monolayer of Ga₂S₂Se adopting the α-In₂Se₃ structure, layer sequence Se–Ga–S–Ga–S from top to bottom, polar form = fourfold metal below, uniform switching path, fixed lattice constants by r²SCAN+rVV10 (remark: not checked against measurements) -> switching barrier (from the polar form) 82.91 meV per 5-atom cell, switching barrier (back from the reversed form) 53.39 meV per 5-atom cell
α-In₂Se₃-type In₂SeTe₂ monolayer ordered Te-In-Se-In-Te upward, coherent switching, fixed cell by HSE06 on r²SCAN+rVV10 geometries (remark: not checked against measurements; not at this method's own saddle) -> switching barrier 111.08 meV per 5-atom cell